First-principles data

RPA@r²SCAN predicts that intermetallic Ir2CuAl (space group Fm-3m, #225) has a ΔHf of -0.37 eV atom⁻¹. HSE06 predicts that chromium titanium arsenide (CrTiAs2) (space group P-3m1, #164) has a ΔHf of -0.73 eV atom⁻¹. r2SCAN gives Zr2Cr3Ir (space group R-3m) a ΔHf of -0.17 eV atom⁻¹. LDA predicts that YGe2NbO8 (space group I-4) (remark: doubtful: it includes the strain energy of another functional's geometry) has a ΔHf of -2.72 eV atom⁻¹.